DFT results

Nb2RuNi (space group P4/mmm) by BEEF-vdW -> mean atomic volume 15.2 Å³/atom
Li<sub>4</sub>NCl (space group R-3m), +0.5% biaxial strain in the (0001) plane by PBE0@PBE -> computed band gap 3.57 eV
Cs3AuSeS (space group R3c) by PET-OMAD-S (machine-learned potential) -> E<sub>form</sub> -0.97 eV/atom
ordered Zn<sub>0.5</sub>Hg<sub>0.5</sub>S (space group P-4m2) by Stillinger-Weber (force field) -> mean atomic volume 22.3 Å³/atom
ordered Mg<sub>0.5</sub>Hg<sub>0.5</sub>S (space group R-3m), +1% biaxial strain in the (0001) plane by HSE06+BSE -> BSE refractive index at 589 nm 2.686
Fe<sub>2</sub>BiSbO<sub>8</sub> (space group Immm), +2.4% uniaxial strain along [100] by PBEsol -> mean atomic volume 11.2 Å³/atom
Na2LiAg3C6 (space group R32) by r²SCAN -> computed band gap 2.26 eV
LaLuO<sub>3</sub> (space group R-3) by B3PW91 -> computed E<sub>g</sub> (direct) 6.159 eV; vs measured: LaLuO3 (perovskite, Pnma): optical gap 5.6 eV